Simulation summary

Q: What does DFT (PBEsol) give for MnNi3Al2 (P4/mmm, #123)?
A: The lowest ω_opt(Γ) (< 0 if imaginary) is 140.8 cm⁻¹.

Q: What does PET-OMat-S (machine-learned potential) give for Ti7Ni6 (R-3m, #166) (+1.5% biaxial strain in the (0001) plane)?
A: The E(ε) − E(0) is 5.246 meV/atom and the mean in-plane stress (negative in compression) is 3.876 GPa.

Q: What does DFT (r2SCAN) give for MgZn3S3Te (P3m1, #156)?
A: The formation energy from the elements is -0.98 eV/atom.

Task: estimate the DFT (PBEsol) result for BaCuSn2 (Cmcm, #63).
Answer: bulk modulus 54 GPa

Task: estimate the DFT (r2SCAN) result for LaCo12B6 (R-3m) (remark: doubtful).
Answer: shear modulus (VRH average) 122.2 GPa, E_VRH 307.8 GPa, C11 370.4 GPa, C12 146.7 GPa, C13 121.4 GPa and C33 395.6 GPa

Q: What does DFT (PBEsol) give for LuCu6S8 (Fm-3m, #225)?
A: The formation energy from the elements is -0.38 eV/atom.

Q: What does rVV10 give for Sc2C (P-3m1, #164) (-0.75% biaxial strain in the (0001) plane)?
A: The calculated band gap is 0.00 eV.

Q: What does DFT (PBEsol) give for LuB12 (Fm-3m)?
A: The D_calc is 4.965 g/cm3.
In experiments on LuB12 (Fm-3m), the density is 4.867 g/cm³ (UB12 type).

Task: estimate the OFR2 result for Ca4CdSn2 (R-3m, #166) (at 4 GPa).
Answer: mean density of states in a window of roughly ±0.2 eV centred on E_F 0.211 states/eV per atom

Task: estimate the HSE06+D3 result for Zr2TiPtS8 (P2/m) (+3.6% uniaxial strain along [010], other dimensions held).
Answer: calculated band gap 1.21 eV

Q: What does DFT (PBEsol) give for YGe3O6H3 (R3m)?
A: The volume is 14.0 Å3/atom.

Q: What does DFT (PBEsol) give for K5AuCl4 (C2/m, #12)?
A: The formation energy from the elements is -1.58 eV/atom.

Q: What does hybrid DFT (HSE06) give for AgCuSnTe3 (P2_1/m, #11)?
A: The calculated band gap is 0.00 eV.

Task: estimate the DFT (PBEsol) result for TiSn2O6 (P-31m, #162) (P-31m order with 67% unlike pairs).
Answer: volume 11.3 Å3/atom

Q: What does DFT (PBEsol) give for Pd3Pt2Fe3 (R-3m, #166) (remark: not the ground state)?
A: The total magnetic moment per atom is 1.34 μ_B/atom.

Q: What does SevenNet-0 (machine-learned potential) give for In6AlSb7 (R3m, #160) (+1.5% uniaxial strain along [1-100])?
A: The volume is 35.7 Å3/atom.